Computed values

Q: What does ωB97M-V//r2SCAN+rVV10 give for HfCp2Cl2 adsorbed on amorphous SiO2 with 4.1 OH per nm² (associative (non-dissociative) adsorption at 0.69 nm⁻²) (remark: the same calculation in r2SCAN+rVV10 missed its lab check; one small patch, and a learned potential made the glass; the surface is metastable, as it has a lower form)?
A: The ΔE_ads (negative means binding) is -1.34 eV.

Q: What does rev-vdW-DF2//r2SCAN+rVV10 give for the reaction SiH2Cl* → SiHCl* + H* (decomposition of an adsorbed fragment; the group's H moves to a surface Si atom that is two bonds from its site, and its Si atom bonds to a surface Ge atom that is two bonds from its site) at the two atoms of one dimer (Si-SiH2Cl and Si-Cl) on otherwise clean pseudomorphic Si0.5Ge0.5(001)-2×1 on Si (−2.0% in-plane strain) (2.36 nm² surface cell) (remark: not checked against measurements; a state with two lone dangling bonds may have a lower, spin-polarized form; one random arrangement of the alloy)?
A: The reaction energy ΔE is 0.03 eV.

Task: estimate the optB88-vdW//rev-vdW-DF2 result for the reaction CH3CH2CH2* → CH3CH2CH* + H* on Rh(111) (remark: not checked against measurements).
Answer: reaction energy with each species adsorbed separately -0.31 eV

Task: estimate the rev-vdW-DF2 result for atomic O adsorbed on Al-terminated RuAl(100) precovered with 16.7 O per nm² (1.07 nm² cell) (remark: this method missed its lab check on clean surfaces; the surface itself rearranges; the layer rearranges into a lower form than its reference; the layer has a lower arrangement that the search missed).
Answer: energy of formation from H2O(g) and H2(g) -2.88 eV and change in adsorption energy relative to the clean surface (positive = weaker binding) -1.78 eV

Q: What does optB88-vdW//r2SCAN+rVV10 give for the reaction MoCl5 → MoCl4* + Cl* at a full inhibitor layer of pyrrole (bound by pyrrole → C4H4N* + ½ H2; 4.7 per nm²) on clean (110) surface of tungsten (1.48 nm² supercell) (remark: not checked against measurements)?
A: The energy change of reaction from isolated reactants to adsorbed products is -0.90 eV.

Q: What does ωB97M-V//ωB97X-D3(BJ) give for the gas-phase dissociative electron attachment e⁻ + SiEt(NMe2) → SiEt⁻ + NMe2 (remark: not checked against measurements)?
A: The thermodynamic threshold (T = 0 K) is 3.28 eV.

Q: What does HSE06 on r2SCAN geometries give for a Ga atom (neighbours O at 1.82, 1.84, 1.84 and 1.88 Å; nearest metal Zn at 3.01 Å; 4.8 Å from the defect) at an O vacancy (charge +1; the missing O was bonded to 2 Ga and 1 Zn; nearest metals Ga at 1.8 Å, Zn at 2.2 Å, Ga at 2.9 Å, Zn at 2.9 Å and Ga at 3.2 Å) in gallium zinc oxide (amorphous, 1 Ga per 1 Zn) (remark: not checked against measurements; a learned potential made the glass; this method's Ga and In couplings were 30 to 70% too small in two measured radicals; the isotropic part lacks core polarization; this form is never the stable one in HSE06)?
A: The A_iso(⁶⁹Ga) is 46.0 MHz, the gallium-69 principal hyperfine value of least magnitude is 43.1 MHz, the intermediate-magnitude principal value of the ⁶⁹Ga hyperfine tensor is 43.6 MHz and the ⁶⁹Ga hyperfine principal value (largest in magnitude) is 51.2 MHz.

Q: What does r2SCAN on HSE06 geometries give for a substitutional fluorine impurity at the oxygen site next to an interstitial fluorine atom (F_O–F_i) in monoclinic InGaZnO4 in P2/m (Ga and Zn ordered in rows, charge +1, spin 1/2, on the O site with 2 Ga and 2 Zn at a mean 1.99 Å, about C1 symmetry, nucleus: F with 1 Ga at 1.91 Å and 2 Zn at 1.95 to 2.07 Å, part of the defect, 2.33 Å from the atom with the most spin) (remark: in a test radical the isotropic part was over 25% off the all-electron value)?
A: The isotropic ¹⁹F hyperfine coupling constant is 20.6 MHz and the b(¹⁹F) in A∥ = a + 2b is 42.7 MHz.

Task: estimate the r2SCAN+rVV10 result for Hf0.5Zr0.5O2:(Al,Ta) in the polar Pca2₁ phase, on 3.12% and 3.12% of cation sites respectively (zero stress, one Hf15Zr15AlTaO64 special quasirandom structure (SQS)).
Answer: effective coordination number of Ta 6.5, average length of bonds to Ta 2.043 Å, effective coordination number of O 3.4 and average length of bonds to O 2.125 Å

Q: What does ωB97M-V//ωB97X-D3(BJ) give for gaseous Mo(iPrCp)H2⁻ (quintet, anion of: dihydrido(isopropylcyclopentadienyl)molybdenum) (remark: a ground state's spin is unsure)?
A: The electronic energy of the S = 1 state relative to the S = 2 state is 0.10 eV.

Q: What does RPBE give for pseudomorphic silver on osmium (0001) (remark: the same calculation in r2SCAN+rVV10 missed its lab check on wetting)?
A: The formation energy per atom of monolayer 1 relative to the unstrained bulk metal (negative = wetting) is -0.24 eV, the incremental formation energy per atom of layer 2 vs. unstrained bulk metal is 0.06 eV, the incremental formation energy per atom of layer 3 vs. unstrained bulk metal is 0.12 eV, the Δγ for the first monolayer, bulk-metal reference is -0.59 J/m², the adsorption energy per atom of the first monolayer, free-atom reference (positive = exothermic) is 2.26 eV and the E_buried − E_overlayer per film atom, for the first monolayer under the top substrate layer is 1.66 eV.

Task: estimate the r2SCAN-D4/SMD//B3LYP-D4 result for the aqueous Si etch reaction in which HF aided by acetic acid cleaves the Si-Si bond of the model cluster Si(SiH3)(OH)2-SiH3 (with 3 extra water molecules treated explicitly, 1 mol L⁻¹ preassembled etchant, via an associative pathway) (remark: this method missed its lab check).
Answer: Gibbs free energy of the reactant complex relative to the separated reactants at 25 °C 9.4 kJ/mol, ΔG_TS1 relative to the sum of the isolated reactants (Si–F bond making, T = 25 °C) 37.6 kJ/mol, free energy ΔG of the reaction intermediate referenced to infinitely separated reactants (adduct, 25 °C) 29.7 kJ/mol, ΔG‡ of TS2 for Si–Si scission with 2 H transfers at 25 °C, measured from the separated reactants 61.8 kJ/mol and ΔG of the product complex vs. separated reactants (25 °C) -114.4 kJ/mol

Task: estimate the harmonic transition-state theory on rev-vdW-DF2 result for the reaction Ta(NH)Cl* → Ta(NH)* + Cl* on N-terminated ε-TaN(10-11) (remark: this method missed its lab check on barriers).
Answer: base-10 logarithm of the forward reaction rate constant in s⁻¹ at 200 °C 5.8, base-10 logarithm of the forward reaction rate constant in s⁻¹ at 300 °C 6.9, base-10 logarithm of the forward reaction rate constant in s⁻¹ at 400 °C 7.7 and log10 of the backward rate constant in site⁻¹ s⁻¹ at 300 °C and unit coverages 9.3

Task: estimate the r²SCAN result for InAs (F-43m) with Cd on 3.7% of the In sites (6.6×10²⁰ cm⁻³) (periodic array of neutral dopants, at the undoped r2SCAN+rVV10 lattice, site symmetry -43m) (remark: not checked against measurements).
Answer: average first-shell distance around cadmium 2.618 Å, distance of Cd from the ideal lattice position 0.00 Å and mean radius R1 of the replaced atom's first coordination shell in the dopant-free host 2.634 Å

Task: estimate the rev-vdW-DF2 on r2SCAN+rVV10 geometries result for the reaction Si-O + NH3 → Si-NH2 + H-O of one molecule with one Si-O bond in Si2N2O (amorphous) (attack on Si bonded to 3 O and 1 N, cleaving one typical 1.61 Å bond to O that bridges 2 Si at 122°) (remark: the same calculation in r2SCAN+rVV10 missed its lab check on reaction energies; a learned potential made the glass; other bonds change too; the attacked bond doesn't fully break).
Answer: energy of reaction from the separated gas molecule and glass, negative when energetically favored 1.83 eV

Q: What does r2SCAN on r2SCAN+rVV10 geometries give for a C atom (bonded to 2 H and 2 F) of intact adsorbed CH2F2 on a-Al2O3 (7.2 OH/nm²) (0.90 nm⁻² coverage) (remark: one small patch, and a learned potential made the glass; the surface is metastable, as it has a lower form; less sure, as electrons probably drifted into a level that the hole pulls down)?
A: The QTAIM charge of C in the presence of the core hole, including the hole's charge is 0.19 e and the ΔN_Bader of the adsorbate (core-hole state minus ground state, overestimates charge transfer) is 0.14.

Q: What does RPBE on rescaled rev-vdW-DF2 geometries give for the Ru(0001) slab with a single Zn-for-Ru substitution at 2.1 Å depth (remark: the same calculation in rev-vdW-DF2 missed its lab check on pure metals)?
A: The substitution energy E_sub (Zn on the Ru site, elemental solid reference states) is 0.45 eV and the E_seg (vs. equivalent site 4.2 Å deep, negative when this site is preferred) is 0.01 eV.

Q: What does r2SCAN+rVV10 give for a vacuum-separated Hf0.5Zr0.5O2 (110) slab containing 12 cation layers and constructed from the monoclinic structure (space group P21/c) (alternating Hf/Zr atomic layers, clean surfaces) (remark: not checked against measurements)?
A: The effective co-ordination number of cation layer 1, counting inwards from the face whose vacuum level is higher is 5.3, the effective co-ordination number of cation layer 2, counting inwards from the face whose vacuum level is higher is 6.5, the effective co-ordination number of cation layer 3, counting inwards from the face whose vacuum level is higher is 6.7, the effective co-ordination number of cation layer 4, counting inwards from the face whose vacuum level is higher is 6.7, the effective co-ordination number of cation layer 5, counting inwards from the face whose vacuum level is higher is 6.8 and the effective co-ordination number of cation layer 6, counting inwards from the face whose vacuum level is higher is 6.7.

Task: estimate the ωB97M(2)//PBE0-D3(BJ) result for the gas-phase reaction PdCp(allyl) + H2 → Pd(allyl)H + CpH (remark: not checked against measurements; the saddle lies below the separated products; oxidative addition wasn't searched).
Answer: Δ‡H (one step, 298 K, from separated reactants) 116.3 kJ/mol

Task: estimate the r2SCAN + T-matrix and Boltzmann transport result for a substitutional hydrogen impurity at the nitrogen site (H_N) in cubic BN in F-43m (q = +1, 1 unpaired spin, defect density 1e20 cm⁻³, without phonon-carrier scattering) (remark: this method missed its lab check on dopants that give free carriers; the defect's scattering is probably a little low; leaves out scattering by the defect's spin or reorientation).
Answer: average inverse relaxation time for phonon-defect scattering at 3 THz (force-constant change ΔK only) 2.0 ns⁻¹, average inverse relaxation time for phonon-defect scattering at 4 THz (force-constant change ΔK only) 13 ns⁻¹, average inverse relaxation time for phonon-defect scattering at 6 THz (force-constant change ΔK only) 370 ns⁻¹, average inverse relaxation time for phonon-defect scattering at 8 THz (force-constant change ΔK only) 48 ns⁻¹, average inverse relaxation time for phonon-defect scattering at 12 THz (force-constant change ΔK only) 230 ns⁻¹ and average inverse relaxation time for phonon-defect scattering at 16 THz (force-constant change ΔK only) 150 ns⁻¹

Q: What does HSE06 give for a substitutional indium impurity at the calcium site (In_Ca) in cubic CaF2 (remark: a charge may not be stable; a further charge may be stable; this method missed its lab check)?
A: The lower end of the stable charge-state range is -3 e.

Q: What does r2SCAN+rVV10 give for the reaction 1/2 N2(g) → N(surface) on initially bare Mo(100), after adsorbing 1.3 N per nm² (0.79 nm² cell) (remark: this method missed its lab check; r2SCAN+rVV10's magnetism here may be an artefact)?
A: The average reaction energy from zero to this coverage is -2.49 eV.

Q: What does ωB97M-V/SMD//B3LYP-D4 give for Ge–Ge scission by F⁻ in aqueous media (germanium modeled as the GeH(GeH3)(OH)–GeH3 cluster) (adduct-free direct pathway, 1 M etchant, 3 added explicit waters) (remark: this method missed its lab check)?
A: The Gibbs free energy of the reactant complex relative to the separated reactants at 25 °C is 28.9 kJ/mol, the Gibbs free energy of the first transition state (Ge-F bond formation and Ge-Ge bond cleavage) relative to the separated reactants at 25 °C is 115.5 kJ/mol, the G_rel of the intermediate after bond scission and attachment of a new group to the center (25 °C, reference: separated reactants) is 105.2 kJ/mol, the free energy of the hydrogen-transfer transition state TS2 with respect to the isolated reactants at 25 °C is 126.4 kJ/mol and the ΔG of the product complex vs. separated reactants (25 °C) is 44.3 kJ/mol.

Task: estimate the r²SCAN result for interfacial Si in the Al(111)/Ti-TiN(111) coincidence interface (Ti-terminated TiN) (substituting on the most compressed Al site, one solute atom per 0.90 nm², matched at 13:12 surface cells, rotated by 16.1°, TiN strained by -1.7% and -1.7%) (remark: not checked against measurements; an idealized interface, with no sites tried inside the TiN).
Answer: impurity segregation energy with respect to the substitutional position in bulk Al (negative = attractive) -0.10 eV

Task: estimate the ωB97M-V//ωB97X-D3(BJ) result for the gas-phase ion-pair formation e⁻ + SnCl2(NMe2) → SnCl2⁻ + NMe2⁺ + e⁻ (remark: not checked against measurements; a ground state's spin is unsure; the ion is taken intact, though it has a lower isomer).
Answer: thermodynamic threshold (T = 0 K) 8.25 eV

Task: estimate the ωB97X-D3(BJ) result for gaseous MoCl2(NH2)⁻ (quintet, anion of: amidodichloromolybdenum).
Answer: Mo Hirshfeld charge 0.26 e, per-atom Cl Hirshfeld charge -0.47 e, net Hirshfeld charge on the amido (NH2) group -0.32 e, Hirshfeld Nα − Nβ for the Mo atom 3.57, unpaired spin population on each chlorine from Hirshfeld analysis 0.14 and amido ligand spin population (Hirshfeld) 0.15

Task: estimate the GGA-PBEsol result for T2-V5SiB2 (r2SCAN-relaxed structure).
Answer: (ρ₀λ)_a, constant mean free path 17.4 ×10⁻¹⁶ Ω m², product of bulk resistivity and electron mean free path for current along c, with constant mean free path 16.0 ×10⁻¹⁶ Ω m² and ratio λ/⟨σ⟩ of mean free path to direction-averaged conductivity (constant λ) 16.9 ×10⁻¹⁶ Ω m²

Task: estimate the r2SCAN+rVV10//rev-vdW-DF2 result for the Si-terminated RhSi(011) surface (MnP type, axes b < a < c) with adsorbed C atoms (surface cell area 1.58 nm²) (remark: not checked against measurements; the surface itself rearranges; lies above a mixture of thinner and denser layers in rev-vdW-DF2).
Answer: average formation energy per adsorbed species at 5.1 per square nanometre, relative to CH4 and H2 in the gas phase 3.17 eV and average formation energy per adsorbed species at 7.6 per square nanometre, relative to CH4 and H2 in the gas phase 3.22 eV

Task: estimate the scalar-relativistic ωB97M-V result for an isolated system of one neutral fluorine atom and one neutral strontium atom (most stable electronic state found, E = 0 for the dissociated atoms) (remark: not checked against measurements).
Answer: V(r = 1.6 Å) -1.920 eV and V(r = 1.8 Å) -4.574 eV

Q: What does r²SCAN give for polar orthorhombic (Pca21) HfO2 with Zr on 75% of the cation sites, with the dopants filling adjacent cation planes in turn, normal to the polar phase's b axis (stress-free, Zr24Hf8O64 cell) (remark: not checked against measurements)?
A: The mean optical dielectric constant is 4.96.

Q: What does ωB97M-V/SMD//B3LYP-D4 with 12 explicit outer waters plus a DLPNO-CCSD(T) correction found without them give for the aqueous equilibrium [In(NH3)3(H2O)3]³⁺ + NH3 ⇌ [In(NH3)4(H2O)2]³⁺ + H2O (remark: the same calculation in ωB97M-V/SMD missed its lab check; the method's mean absolute error on like measurements is 2.3 log units)?
A: The log stability constant (log₁₀ K) at 25 °C is 5.6.

Task: estimate the binary-encounter-Bethe (BEB) theory on Hartree-Fock orbitals with an ωB97M-V threshold result for gaseous YO (name: yttrium monoxide) (remark: not checked against measurements; Hartree-Fock's electronic state may differ from DFT's).
Answer: total electron ionization (EI) cross-section maximum 7.12 Å² and position of the maximum in the electron ionisation cross-section 59 eV